First-principles data

According to r2SCAN+D3(BJ), C11H12FIN4O3 [P1] has a mean electron mass of 1.85 m_e.

At the HSE12s level, Be2Hf [P6/mmm, hexagonal] (uniaxial strain ε = +2.25% along [11-20]) shows a volume of 13 Å³/atom.

According to DFT-PBEsol, TlAlPAs [I4_1md, tetragonal] has a density of states within about 0.2 eV of the Fermi level of 0.384 states/eV per atom.

At the DFT-HSE06 level, Ti2Ag [I4/mmm] shows a density of states within about 0.2 eV of the Fermi level of 0.382 states/eV per atom and a mean Fermi velocity of 5.270 10⁵ m/s.